Calculated properties

r2SCAN+rVV10 predicts that a slab model of the orthorhombic Pca21 ZrO<sub>2</sub> (001) surface (free-standing, 6 cation layers) (polar axis along c, 1×2 cell, OH⁻ added to the positive face and H⁺ to the negative face, 1 of each per 53 Å² cell) (remark: the same calculation in HSE06 missed its lab check; sensitive to the arrangement of H; the k-mesh can miss a band edge) has a bulk-referenced ionization potential of the positively polarized surface of 8.23 eV and a depth of the bulk valence band maximum below the vacuum level of the negative polar face of 7.01 eV.
r2SCAN+rVV10 gives a substrate-free alpha-Ga<sub>2</sub>O<sub>3</sub> film (R-3c corundum) with (0001) orientation and 4 layers of cations (indices based on a 5.0 × 5.0 × 13.4 Å unit cell, bare surfaces) (remark: the same calculation in HSE06 missed its lab check; the k-mesh can miss a band edge) an ionization energy (IE) from the bulk VBM to the mean vacuum level of the two faces of 7.11 eV.
r2SCAN+rVV10 gives a freestanding HfO<sub>2</sub> membrane with (101) faces and 5 cation layers, derived from the tetragonal P42/nmc polymorph (top and bottom surfaces each with 6 H<sub>2</sub>O added per 45 Å², Miller indices of the 3.6 × 3.6 × 5.2 Å cell) (remark: not checked against measurements; some molecules are loosely bound and turn easily; sensitive to the arrangement of H; the k-mesh can miss a band edge) an ionization energy averaged over both surfaces of 5.74 eV, an electron affinity χ (two-surface average) of 0.86 eV and a calculated energy gap (counting any surface states) of 4.87 eV.
HSE06 on r2SCAN+rVV10 geometries gives a free-standing (110) film of 8 cation layers cut from monoclinic (P21/c) Hf0.5Zr0.5O2 (Hf and Zr in alternate planes, with 1 × (O replaced by NH) on each face per 38 Å² cell) (remark: this method missed its lab check; sensitive to the arrangement of H; the k-mesh can miss a band edge) an IP (bulk VBM, higher-vacuum-level side) of 6.53 eV and a bulk-referenced ionization potential on the side with the lower vacuum level of 6.49 eV.
one-shot HSE06 on r2SCAN+rVV10 orbitals and geometries gives a slab model of the orthorhombic Pca21 HfO<sub>2</sub> (001) surface (free-standing, 6 cation layers) (polar axis c, 1×2 cell, with 2 × (OH⁻ added on the positive face and H⁺ added on the negative face), doped with 1 Al for Hf and 1 interstitial H per 52 Å² cell, dopants in the outermost cation layer at the polarization's positive face) (remark: not checked against measurements; sensitive to the arrangement of H; the k-mesh can miss a band edge) an IP of the P+ surface of 7.41 eV, an ionisation energy at the polarisation's negative face of 6.63 eV, an electron affinity (positive polarization face) of 2.09 eV, an electron affinity (EA) on the face with negative polarisation charge of 1.32 eV and a calculated energy gap (counting any surface states) of 5.32 eV.
one-shot HSE06 on r2SCAN+rVV10 orbitals and geometries gives a substrate-free alpha-Al<sub>2</sub>O<sub>3</sub> film (R-3c corundum) with (01-12) orientation and 8 layers of cations (top and bottom surfaces each with 1 HCl added per 24 Å², Miller indices of the 4.8 × 4.8 × 13.0 Å cell) (remark: not checked against measurements; sensitive to the arrangement of H; the k-mesh can miss a band edge) an ionization energy averaged over both surfaces of 9.25 eV, an electron affinity χ (two-surface average) of 2.62 eV and a calculated energy gap (counting any surface states) of 6.63 eV.
r2SCAN+rVV10 predicts that an unsupported 6-cation-layer slab model of the rutile (P42/mnm) TiO<sub>2</sub> (110) surface (bare 2×1 slab) (remark: not checked against measurements; the k-mesh can miss a band edge) has an ionization energy averaged over both surfaces of 7.62 eV, an electron affinity χ (two-surface average) of 5.26 eV and a calculated energy gap (counting any surface states) of 2.36 eV.
one-shot HSE06 on r2SCAN+rVV10 orbitals and geometries gives a free-standing (110) film of 7 cation layers cut from zinc blende (F-43m) GaN (indexed on a 4.5 × 4.5 × 4.5 Å cell, bare) (remark: not checked against measurements; the k-mesh can miss a band edge) an ionization energy averaged over both surfaces of 6.60 eV, an electron affinity χ (two-surface average) of 3.80 eV and a calculated energy gap (counting any surface states) of 2.79 eV.